DFT results

PBEsol ΔSCF on HSE06 geometries run on heterostructure of Al2O3 on 4H-SiC with (0001) substrate orientation, O atom (bonded to 3 Al at 1.78 to 1.85 Å; 3.2 Å from the defect's centre; 2.7 Å into the amorphous Al2O3 from the interface at the Si face (0001) of 4H-SiC) at an O vacancy (charge +2; 2.9 Å into the amorphous Al2O3 from the interface at the Si face (0001) of 4H-SiC) in a stack (remark: atoms' shifts narrowly missed their lab check; one small model of the interface; includes a wider rearrangement of the stack; atoms move off their sites) finished: core-level O 1s binding-energy shift (relative to the same atom without the defect) = 0.79 eV, initial-state part of the O 1s shift (relative to the same atom without the defect) = 0.72 eV, final-state (screening) part of the O 1s shift (relative to the same atom without the defect) = 0.07 eV
HSE run on beta-Si3N4, Hf_Si–V_N pair, charge -2, spin 1/2, on the N site with 3 Si at a mean 1.74 Å, about Cs symmetry, nucleus: Si with 4 N at 1.68 to 1.75 Å, 3.03 Å from the atom with the most spin, mean of 2 alike finished: net spin on the atom (in its Voronoi cell) = 0.003 electrons, net s spin on the atom (in its PAW sphere) = 0.001 electrons, net p spin on the atom (in its PAW sphere) = 0.002 electrons